First-principles data

* Ga2Al2P3Bi in P3m1: LDA mean atomic volume 22.2 Å³ per atom
* Zr$_{3}$Te$_{2}$Se in No. 155: HISS mean atomic volume 22.4 Å³ per atom
* AlInPSb in No. 8: SevenNet-l3i5 (machine-learned potential) mean atomic volume 27.9 Å³ per atom
* Cs2TeI6 in Fm-3m: HSE06 mean atomic volume 47.8 Å³ per atom